bare TiN(100) substrate compared with an amorphous Si$_{3}$N$_{4}$ substrate exposing 4.3 NH$_{2}$ and 4.3 NH sites per nm², initial uptake of bis(cyclopentadienyl)ruthenium after the inhibitor butanethiol (100 Pa; a layer with a one-molecule gap in each cell wherever it stays), precursor at 10 Pa
functional: transition-state theory on optB88-vdW//r2SCAN+rVV10 (no better than guessing on published processes)
remark: r2SCAN+rVV10 missed its lab check on sticking probabilities; first steps on ideal surfaces, not a film's selectivity; one patch of a glass that a learned potential made; the limits are for a further step that takes 1 s or no time; the slab has a lower form; this approach missed its lab check on selectivity; uptake on TiN(100) may be too low
lower bound on log10 of the TiN(100):Si$_{3}$N$_{4}$ uptake-rate ratio at 150 °C: -22.3
lower bound on log10 of the TiN(100):Si$_{3}$N$_{4}$ uptake-rate ratio at 250 °C: -19.3
lower bound on log10 of the TiN(100):Si$_{3}$N$_{4}$ uptake-rate ratio at 350 °C: -16.0
upper estimate of the log10 relative uptake rate, TiN (100) versus Si$_{3}$N$_{4}$, at 150 °C: -19.6
upper estimate of the log10 relative uptake rate, TiN (100) versus Si$_{3}$N$_{4}$, at 250 °C: -15.6
upper estimate of the log10 relative uptake rate, TiN (100) versus Si$_{3}$N$_{4}$, at 350 °C: -13.0